Calculated properties

* second transition state in the aqueous cleavage of the Si-Si bond of SiH2(OH)-SiH2BH3⁻ (a cluster model of boron-doped silicon) by HF, 3 further explicit waters, etchant at 1 mol/L, associative path; at this point: Si-Si breaks and H transfer: B3LYP-D4/C-PCM Si–Si(leaving group) distance 2.937 Å, magnitude of the imaginary vibrational frequency 419 1/cm
* third transition state in the aqueous cleavage of the Si-Si bond of Si(OH)2F-SiH3 (a cluster model of silicon) by F⁻, 3 further explicit waters, etchant at 1 mol/L, associative path; at this point: H transfer: B3LYP-D4/C-PCM Si–Si(leaving group) distance 4.052 Å, magnitude of the imaginary vibrational frequency 714 1/cm
* the second intermediate in the aqueous cleavage of the Si-Si bond of SiH3-SiH3 (a cluster model of silicon) by F⁻ with NH4⁺, 3 further explicit waters, etchant at 1 mol/L, its parts already together, associative path; at this point: with the bond broken and a new group on the center: B3LYP-D4/C-PCM Si–Si(leaving group) distance 4.059 Å, length of the new Si-F bond 1.663 Å, ∠(new ligand–central atom–leaving group) 92 deg
* the third transition state in the aqueous cleavage of the Si-Si bond of SiH(SiH3)2-SiH3 (a cluster model of silicon) by water (helped by ethylenediamine), 3 further explicit waters, etchant at 1 mol/L, associative path; at this point: H transfer: B3LYP-D4/C-PCM Si–Si(leaving group) distance 5.694 Å, magnitude of the imaginary vibrational frequency 1159 1/cm